{"compound": "amorphous In-Ga-Zn oxide (In:Ga:Zn = 1:3:2)", "system": "O atom (bonded to 1 In, 2 Ga and 1 Zn; to 1 In and 2 Ga without the defect; 3.35 Å from the defect) at an O vacancy (charge 0; the missing O was bonded to 1 In and 2 Zn; nearest metals Zn at 1.8 Å, In at 1.8 Å, Zn at 1.8 Å, In at 3.4 Å and In at 3.4 Å)", "method": "HSE06 on r²SCAN geometries", "remark": "such values missed their lab check; a learned potential made the glass", "NQCC C_Q for ¹⁷O [MHz]": -3.44}
{"compound": "hydroxylated α-Al2O3(0001) surface with 15.3 bridging OH groups per nm²", "system": "Si atom (in a molecule with no bond to the surface; bonded to 3 O and C) of intact adsorbed SiPh(OMe)3, adsorbate coverage of 0.73 per nm²", "method": "PBEsol ΔSCF on r²SCAN+rVV10 geometries", "remark": "not checked against measurements", "ΔEb Si 2p3/2 relative to Si bonded to 3 O and C in phenyltrimethoxysilane vapor [eV]": -0.20}
{"compound": "the gas-phase protolysis GaF3 + H2O2 → Ga(OOH)F2 + HF", "method": "r²SCAN-D4//ωB97X-D3(BJ)", "reaction enthalpy ΔHr (298 K) [kJ mol⁻¹]": 20.8}
{"compound": "wurtzite GaN", "space_group": "P63mc", "system": "Si on Ga's site next to a vacancy of Ga, charge -2, C1 symmetry, local vibrational mode: the highest of 6 found about its light atoms, mainly a stretch of N-Si", "method": "r²SCAN", "remark": "the defect has a further local mode, which wasn't calculated", "²⁸Si→³⁰Si isotope shift of the harmonic frequency for the defect's Si atom [cm⁻¹]": -7.5, "harmonic ¹⁴N → ¹⁵N isotope shift for an N atom 1.69 Å from the defect Si atom [cm⁻¹]": -22.8}
{"compound": "O vacancy with 2 N in place of 2 O beside it near the interface of orthorhombic Hf0.5Zr0.5O2(100) on amorphous SiO2", "system": "0.3 Å from interface 1, on the orthorhombic Hf0.5Zr0.5O2 side", "method": "r²SCAN", "remark": "one site in one model; a metastable level in HSE06; includes a wider rearrangement of the stack; the same calculation in HSE06 missed its lab check", "trap level Et(+3/+2) referenced to EV of orthorhombic Hf0.5Zr0.5O2 [eV]": 1.17}
{"compound": "vertical heterostructure of one MoSe2 monolayer on one polar α-In2Se3-type In2S3 monolayer", "system": "change from polarization away from MoSe2 to polarization toward it, 2×2 on √3×√3R30°, polar layer strained", "method": "optB86b-vdW", "remark": "not checked against measurements; rough, as the gap is nearly or fully closed; sensitive to the choice of valence shells", "change in total energy per unit area [meV Å⁻²]": 1.03}
{"compound": "interstitial O near the interface of amorphous HfO2 on amorphous In2O3", "system": "1.4 Å into the amorphous In2O3 from interface 1, bonded to 2 In + 1 O at charge +2, bonded to 4 In at charge -2", "method": "TASK", "remark": "one site in one model; the glass itself may hold the carrier; includes a wider rearrangement of the stack; the defect moves or rebonds away from this site; not converged with the cell's size; its depth differs with its charge; the same calculation in HSE06 missed its lab check", "+2/0 CTL referenced to the VBM of amorphous In2O3 [eV]": 0.12}
{"compound": "CH3 adsorbate on Al-terminated RuAl(100) bearing 14.9 F atoms nm⁻²", "system": "slab area 1.07 × 10⁻¹⁴ cm² per cell", "method": "rev-vdW-DF2", "remark": "the surface itself rearranges", "Bader net charge Q_ads [e]": -0.64, "work function change upon adsorption, ΔΦ [eV]": -0.24, "highest harmonic vibrational frequency of the adsorbate [cm⁻¹]": 3057}